Crystal & Symmetry & Case & Functional & Remark & Result \\
\hline
L21 AlCo2Ti & - & tantalum dopant on a titanium site (Ta_{Ti}), 1 out of 8 & DFT (PBEsol) & - & DOS within ~0.4 eV of EF 0.578 states/eV per atom; spin polarization near EF 37.42 %; total spin moment ms of the cell 8.781 μ_B; maximum atom-resolved spin moment 0.637 μ_B \\
Zr5Ge3 & Fmmm & neutral H interstitial, 32-atom cell & r2SCAN+SOC & - & DOS within ~0.4 eV of EF 0.814 states/eV per atom \\
V2Sc2GeSi & P4mm & - & DFT-LDA & - & DOS within ~0.4 eV of EF 0.878 states/eV per atom; maximum atom-resolved spin moment 0.000 μ_B \\
MoMnInC & P-3m1 & V substituting for Mn, 1 in 8 & HSE06 hybrid DFT & - & DOS within ~0.4 eV of EF 0.298 states/eV per atom; spin polarization near EF 4.42 %; total spin moment ms of the cell 23.26 μ_B; maximum atom-resolved spin moment 3.511 μ_B \\
Cu5Mg & P6/mmm & zinc dopant on a magnesium site (Zn_{Mg}), 1 out of 6 & AM05 & - & DOS within ~0.4 eV of EF 0.325 states/eV per atom \\
Ti4SiC2 & Cmcm & - & DFT-LDA & - & DOS within ~0.4 eV of EF 0.497 states/eV per atom \\
Al9Cu2Pt4 & P-1 & - & TM & - & DOS within ~0.4 eV of EF 0.219 states/eV per atom \\
MoIr5Al4 & P4/mmm & neutral Mo vacancy, 40-atom cell & r2SCAN meta-GGA & - & DOS within ~0.4 eV of EF 0.293 states/eV per atom \\
body-centered cubic Nb & - & zinc at a substitutional site (Zn_{Nb}), 1 out of 32 & r2SCAN meta-GGA & - & DOS within ~0.4 eV of EF 1.292 states/eV per atom \\
Ir2Ni4In2C & P4/mmm & neutral In-on-Ir antisite, 36-atom cell & rev-vdW-DF2 & doubtful: the average over energy may be far from the value at the Fermi level itself, and can even change the other way & DOS within ~0.4 eV of EF 0.490 states/eV per atom \\
VAgGa & P4/nmm & Mo substituting for V, 1 in 8 & r2SCAN+SOC & - & DOS within ~0.4 eV of EF 0.454 states/eV per atom \\
GaNb4C2 & R-3m & - & DFT (PBEsol) & - & DOS within ~0.4 eV of EF 0.448 states/eV per atom \\